DFT results

HISS gives near-interface N_O in an a-HfO2/a-InGa3Zn2O8 stack (site with 1 Ga, 1 Hf and 1 Zn neighbors in amorphous InGa3Zn2O8, 0.6 Å away from interface 1) (remark: one site in one model; the glass itself may hold the carrier; includes a wider rearrangement of the stack; not converged with the cell's size; an unsure charge correction; the same calculation in HSE06 missed its lab check) an ε(+5/+3) − E_VBM, a-InGa3Zn2O8 of 2.86 eV.

TASK predicts that interstitial O near the interface of amorphous Al2O3 on amorphous InGa3Zn2O8 (1.9 Å into the amorphous InGa3Zn2O8 from interface 1, bonded to 2 Ga + 1 Zn at charge +1, bonded to 1 Ga + 1 In + 1 Zn at charge -2) (remark: one site in one model; the glass itself may hold the carrier; the defect moves or rebonds away from this site; the same calculation in HSE06 missed its lab check) has an ε(+1/0) − E_VBM, a-InGa3Zn2O8 of 0.57 eV.